DFT (r2SCAN) gives Zr₂HfO₃ [P3̄1m] a theoretical band gap of 0.00 eV.
hybrid DFT (HSE06) predicts that Ba3TaNb5Si4O26 [Cm] has a theoretical band gap of 4.34 eV.
hybrid DFT (HSE06) predicts that AuRa₂As [Fm3̄m] has a theoretical band gap of 1.01 eV.
hybrid DFT (HSE06) gives NaTa3Ir3CuSn2Sb2 [R3m] a theoretical band gap of 1.08 eV.
DFT (PBEsol) gives VNb₄O₅ [P4/mmm] a theoretical band gap of 0.00 eV.
hybrid DFT (HSE06) gives BiSbSeS₃ [C2/m] a theoretical band gap of 1.37 eV.
hybrid DFT (HSE06) predicts that Al₄La₂Sr₆O₁₅ [C2] has a theoretical band gap of 5.34 eV.
r²SCAN+rVV10 gives KTaSeS [P63mc] a theoretical band gap of 0.90 eV.